Task: estimate the r²SCAN+rVV10 result for TlNbO4 (P2/c).
Answer: net magnetic moment 0.00 μB/atom

Task: estimate the DFT-r2SCAN result for hexagonal BeIrZr (No. 189).
Answer: density 11.23 g/cm³, energy above competing phases -73 meV/atom, cohesive energy 6.38 eV/atom and states at Fermi level 0.45 per eV per atom

Task: estimate the r²SCAN+U+rVV10 result for trigonal I₆MnTc (No. 162).
Answer: formation energy -0.43 eV/atom

Task: estimate the DFT-PBE result for Rb2CuP (Cmcm).
Answer: volume 30.3 Å³/atom